First-principles data

[hybrid DFT (HSE06)] gallium nitride (GaN), Li_Ga-Mg_Ga, charge -1, spin 1, about Cs symmetry, nucleus: Ga with 4 N at 1.92 to 1.96 Å, 5.13 Å from the atom with the most spin (remark: the isotropic part lacks core polarization): ⁶⁹Ga isotropic hyperfine coupling = -47.7 MHz, anisotropic part (A∥ − a_iso)/2 of the ⁶⁹Ga hyperfine interaction = 1.23 MHz
[PBEsol on HSE06 geometries] beta-Ga2O3 in C2/m, Ag on Ga's site, charge 0, spin 1, on the Ga site with 6 O at a mean 2.00 Å, about Cs symmetry, nucleus: Ga with 6 O at 1.93 to 2.06 Å, 3.08 Å from the atom with the most spin, mean of 2 alike (remark: the isotropic part lacks core polarization): ⁶⁹Ga isotropic hyperfine coupling = -17.3 MHz, anisotropic part (A∥ − a_iso)/2 of the ⁶⁹Ga hyperfine interaction = 0.45 MHz
[hybrid DFT (HSE06)] gallium arsenide (GaAs), N_As-S_As, charge 0, spin 1/2, about Cs symmetry, nucleus: Ga with 4 As at 2.45 to 2.47 Å, 7.57 Å from the atom with the most spin (remark: this charge is never the stable one; probably depends on the cell's size; rough, as it's sensitive to the k-mesh; the isotropic part lacks core polarization): ⁶⁹Ga isotropic hyperfine coupling = 90.3 MHz, anisotropic part (A∥ − a_iso)/2 of the ⁶⁹Ga hyperfine interaction = 1.89 MHz
[DD-PBE0 on HSE06 geometries] gallium phosphide (GaP), Hg_Ga, charge 0, spin 1/2, about Cs symmetry, nucleus: Ga with 4 P at 2.34 to 2.37 Å, 2.34 Å from the atom with the most spin, mean of 2 alike (remark: probably depends on the cell's size; sensitive to the k-mesh; the isotropic part lacks core polarization): ⁶⁹Ga isotropic hyperfine coupling = -28.8 MHz, anisotropic part (A∥ − a_iso)/2 of the ⁶⁹Ga hyperfine interaction = 2.08 MHz